Fe2OTe, 2D form by revPBE (remark: doubtful: the cells may differ in a second way, such as a distortion that only some of them made, so their differences needn't come from the stated change) -> magnetic moment 1.44 μB/atom